First-principles data

radium strontium titanium oxide RaSr3Ti4O12 in Im-3m
functional: r²SCAN+rVV10
formation energy: -3.47 eV/atom

ruthenium telluride Ru3Te8 in R-3
functional: DFT (r2SCAN)
formation energy: -0.23 eV/atom

Ga7SbSi8O28 in P1
functional: DFT (r2SCAN)
formation energy: -2.50 eV/atom

Ti8C4N3 in C2/m
functional: DFT (r2SCAN)
formation energy: -1.38 eV/atom

Ca-Tl-Bi compound CaTl2Bi in P4/mmm
functional: r²SCAN+rVV10
formation energy: -0.45 eV/atom

yttrium copper tungsten oxide Y16CuW7O48 in P1
functional: DFT (r2SCAN)
formation energy: -3.15 eV/atom

Hf-Co-Al compound Hf6CoAl2 in P-62m
functional: DFT (r2SCAN)
formation energy: -0.33 eV/atom

gadolinium thorium telluride GdThTe6 in Amm2
functional: DFT (r2SCAN)
formation energy: -1.10 eV/atom

Mn-Fe-Al compound MnFeAl4 in P4/mmm, no spin
functional: DFT (r2SCAN)
formation energy: -0.15 eV/atom

Bi2TeS2 in R3m
functional: r²SCANh
formation energy: -0.35 eV/atom

Sr3BiN in Pm-3m
functional: r²SCAN+rVV10
formation energy: -1.11 eV/atom

La-Ir-In compound LaIrIn2 in Cmcm
functional: DFT (r2SCAN)
formation energy: -0.70 eV/atom

Y-Mg-Pd compound YMg4Pd in Pmma
functional: MS2
formation energy: -0.32 eV/atom

AlS in R3m
functional: DFT (r2SCAN)
formation energy: -1.02 eV/atom

Er3Zr2Sn4 in P21/c, no spin
functional: DFT (r2SCAN)
formation energy: -0.74 eV/atom

calcium manganese nickel antimonide Ca8Mn15NiSb16 in Cm
functional: r²SCAN+rVV10
formation energy: -0.60 eV/atom

cobalt nickel antimonide CoNiSb6 in C2/m
functional: r²SCAN+rVV10
formation energy: -0.13 eV/atom

calcium hafnium nitride CaHfN2 in R-3m
functional: DFT (r2SCAN)
formation energy: -1.82 eV/atom

CaPb2TeO6 in R-3
functional: r²SCAN+rVV10
formation energy: -1.79 eV/atom

K2Pd2Sb in P4/nmm
functional: DFT (r2SCAN)
formation energy: -0.27 eV/atom

Na-Cd-In compound NaCd2In6 in P42/mnm
functional: r²SCAN+rVV10
formation energy: -0.04 eV/atom

cobalt thiocyanate in C2/m
functional: r²SCAN+rVV10
formation energy: 0.13 eV/atom
experiment: formation enthalpy 101 kJ/mol (298 K)

Li2MgSiSe4 in Pmn21
functional: DFT (r2SCAN)
formation energy: -1.14 eV/atom

ordered GaSb0.875P0.125 in F-43m
functional: hybrid DFT (HSE06)
formation energy: -0.25 eV/atom

Cu2SnSe2S in Cmc21
functional: hybrid DFT (HSE06)
formation energy: -0.39 eV/atom

Ce-Co-Cu compound CeCo3Cu2 in P6/mmm
functional: DFT (r2SCAN)
formation energy: -0.07 eV/atom

Sn4GeTe4Se in R3m
functional: DFT (r2SCAN)
formation energy: -0.24 eV/atom

titanium zinc silicide Ti2ZnSi4 in Cmcm
functional: DFT (r2SCAN)
formation energy: -0.43 eV/atom

Ni-Ir compound Ni3Ir2 in I4/mmm
functional: DFT (r2SCAN)
formation energy: 0.07 eV/atom

cubic zinc nitride
functional: r²SCANh
formation energy: -0.04 eV/atom
experiment: formation enthalpy -23 kJ/mol (cubic)

berlinite-type gallium phosphate
functional: DFT (r2SCAN)
formation energy: -2.30 eV/atom
experiment: formation enthalpy -1413 kJ/mol, or -2.441 eV/atom (trigonal)

cubic lead titanate in Pm-3m
functional: r²SCAN+rVV10
formation energy: -2.59 eV/atom
experiment: PbTiO3 (macedonite, P4mm): formation enthalpy -1198.7 kJ/mol (298.15 K)